First-principles data

[DFT-r2SCAN] charge-disproportionated CaFeO3, (0 1 0) surface, terminated by 2 O over Ca: work function φ = 5.80 eV
[DFT-r2SCAN] YFe4Al8 (I4/mmm), (1 0 1) surface, terminated by Al over YFe2Al2: work function φ = 4.07 eV